Calculated properties

Calculations on orthorhombic TaNb$_3$S$_8$ (space group Imm2) (external pressure of 3 GPa) with optB88-vdW yield a density of states within about 0.4 eV of the Fermi level of 0.686 states/eV per atom.